According to HSE06 on r2SCAN geometries, an In atom (neighbours O at 2.11, 2.16, 2.17 and 2.25 Å; nearest metal Zn at 2.90 Å; 4.98 Å from the defect) with the most spin in its sphere at an O vacancy holding one H (charge 0; as H on metal; the missing O was bonded to 1 In, 1 Ga and 1 Zn; nearest metals Zn at 1.7 Å, In at 2.0 Å, Ga at 2.4 Å, Ga at 3.4 Å and Ga at 3.6 Å) in a-InGaZnO4 obtained at a quenching rate of 3 K ps⁻¹ (remark: a learned potential made the glass; this form is never the stable one in HSE06) has a l = 0 component of the spin population in the atom's PAW augmentation sphere of 0.089 electrons, a p-projected spin density integrated over the atomic PAW sphere of 0.056 electrons and an atomic d spin population ρd within the PAW radius of 0.015 electrons.